| Crystal | Symmetry | System | Functional | Remark | Magnetic moment per atom [μB/atom] |
|---|---|---|---|---|---|
| tetragonal Fe₂CoNi₄W | P4/mmm, no. 123 | superlattice period 2 + 2 | GAM | - | 0.9 |
| MnNi5 | Amm2 | - | r²SCAN+rVV10 | - | 1.2 |
| MnSeTe | - | atomically thin sheet, 180°-twisted bilayer, Se-on-Se stacking | rVV10 | - | 1.0 |
| tetragonal MnPd₄Ni₃ | I4/mmm, no. 139 | - | PBEsol | - | 0.9 |
| Co2PtCu3 | Amm2 | - | LDA | - | 0.6 |
| cubic LaMn₂ | Fd3̄m, no. 227 | - | LDA | not the ground state | 1.0 |
| trigonal MnFeW₂P₄ | P3̄m1, no. 164 | superlattice period 1 + 1 | PBEsol | - | 0.2 |
| Mn₂Ga₂Se₅ | - | atomically thin sheet, parallel-stacked bilayer with Se directly above non-interfacial Se | BEEF-vdW | - | 1.1 |